DFT results

Compound  Space group  Theory  Calculated smallest direct gap [eV]
SrLaFeO4  I4mm  r2SCAN meta-GGA  1.71